DFT results

When a pair made of an O self-interstitial and Y-site Al in cubic yttrium(III) oxide (charge +1, spin 1/2, on the Y site with 6 O at a mean 2.28 Å, about C1 symmetry, nucleus: O with 4 Y at 2.23 to 2.33 Å, 2.78 Å from the atom with the most spin) is calculated with r2SCAN on HSE06 geometries (remark: this charge is never the stable one), the ¹⁷O NQCC is 0.70 MHz and the spin-up minus spin-down electron count in the atom's Voronoi cell is 0.047 electrons.
We ran r2SCAN on HSE06 geometries on Si-site Ir in α-quartz silicon(IV) oxide [P3221, #154] (charge -2, spin 1/2, about C1 symmetry, nucleus: O with 1 Si at 1.58 Å and 1 Ir at 2.05 Å, part of the defect, 2.05 Å from the atom with the most spin) (remark: the sign means little, as η is near 1) and found that its ¹⁷O NQCC is -3.65 MHz.
We ran PBEsol on HSE06 geometries on a pair made of Al-site Si and Al-site Ga in θ-aluminium oxide (charge 0, spin 1/2, on the Al site with 4 O at a mean 1.77 Å and the Al site with 4 O at a mean 1.77 Å, about C1 symmetry, nucleus: O with 1 Si at 1.68 Å and 2 Al at 1.90 to 1.95 Å, 1.68 Å from the atom with the most spin) (remark: this charge is never the stable one; the sign means little, as η is near 1) and found that its ¹⁷O NQCC is 3.75 MHz.
We ran r2SCAN on HSE06 geometries on a pair made of Zr-site Ta and Zr-site Hf in monoclinic zirconium oxide (charge 0, spin 1/2, about C1 symmetry, nucleus: O with 1 Ta at 2.04 Å and 2 Zr at 2.05 to 2.18 Å, 2.04 Å from the atom with the most spin) and found that its ¹⁷O NQCC is -1.23 MHz and its spin-up minus spin-down electron count in the atom's Voronoi cell is 0.026 electrons.
We ran r2SCAN on HSE06 geometries on Hf-site Cu in hafnon (hafnium(IV) silicate) (charge -1, spin 1, about C2v symmetry, nucleus: O with 1 Si at 1.63 Å and 2 Hf at 2.13 to 2.29 Å, 4.44 Å from the atom with the most spin, mean of 2 alike) and found that its ¹⁷O NQCC is -2.90 MHz and its spin-up minus spin-down electron count in the atom's Voronoi cell is 0.018 electrons.
When Hf-site La in ferroelectric orthorhombic hafnium dioxide (charge 0, spin 1/2, about C1 symmetry, nucleus: O with 3 Hf at 2.11 to 2.24 Å and 1 La at 2.43 Å, 4.66 Å from the atom with the most spin) is calculated with r2SCAN on HSE06 geometries (remark: a lower, rearranged state exists; the electron may be partly the host's own), the ¹⁷O NQCC is -1.50 MHz and the spin-up minus spin-down electron count in the atom's Voronoi cell is 0.027 electrons.
We ran r2SCAN on HSE06 geometries on a pair made of Ga-site Mg and Ga-site Al in beta-gallia [C2/m, #12] (charge +1, spin 1, on the Ga site with 6 O at a mean 2.00 Å and the Ga site with 6 O at a mean 2.00 Å, about C1 symmetry, nucleus: O with 2 Ga at 1.86 to 1.87 Å and 1 Al at 1.88 Å, 5.12 Å from the atom with the most spin) and found that its ¹⁷O NQCC is 5.14 MHz and its spin-up minus spin-down electron count in the atom's Voronoi cell is 0.085 electrons.
When a vacancy of O next to a vacancy of O in rutile GeO2 [P42/mnm] (charge +1, spin 1/2, about C2h symmetry, nucleus: O with 3 Ge at 1.88 to 1.93 Å, 1.93 Å from the atom with the most spin, mean of 2 alike) is calculated with r2SCAN on HSE06 geometries, the ¹⁷O NQCC is 8.25 MHz and the spin-up minus spin-down electron count in the atom's Voronoi cell is 0.001 electrons.
When Ti-site Tc in rutile titanium(IV) oxide (charge -2, spin 3/2, about Cs symmetry, nucleus: O with 3 Ti at 1.87 to 2.03 Å, 4.58 Å from the atom with the most spin) is calculated with PBEsol on HSE06 geometries (remark: this charge is never the stable one; the sign means little, as η is near 1), the ¹⁷O NQCC is 0.87 MHz.
We ran HSE06 on Co on Hf's site in HfZrO4 [Pc] (polar orthorhombic phase, Hf and Zr in alternate (001) planes, charge -3, spin 1, about C1 symmetry, nucleus: O with 2 Zr at 1.97 to 2.04 Å, 1 Co at 2.02 Å and 1 Hf at 2.88 Å, 2.02 Å from the atom with the most spin) (remark: the sign means little, as η is near 1) and found that its ¹⁷O NQCC is -1.59 MHz and its η is 0.91.
When P on Si's site in ZrSiO4 [I41/amd] (charge -2, spin 1/2, about C1 symmetry, nucleus: O with 1 Si at 1.66 Å and 2 Zr at 2.08 to 2.31 Å, 2.87 Å from the atom with the most spin) is calculated with DD-PBE0 on HSE06 geometries (remark: this charge is never the stable one; the sign means little, as η is near 1), the ¹⁷O NQCC is 3.10 MHz.
When a pair made of H in an interstitial position and Mg-site Ti in magnesium monoxide (charge 0, spin 1/2, about Cs symmetry, nucleus: O with 5 Mg at 2.11 to 2.12 Å and 1 Ti at 2.18 Å, 2.18 Å from the atom with the most spin) is calculated with r2SCAN on HSE06 geometries, the ¹⁷O NQCC is -0.65 MHz and the spin-up minus spin-down electron count in the atom's Voronoi cell is 0.021 electrons.
When La-site Cr in A-type lanthanum(III) oxide (charge -1, spin 2, about C1 symmetry, nucleus: O with 3 La at 2.27 to 2.34 Å, 3.29 Å from the atom with the most spin) is calculated with r2SCAN on HSE06 geometries, the ¹⁷O NQCC is 1.10 MHz and the spin-up minus spin-down electron count in the atom's Voronoi cell is 0.015 electrons.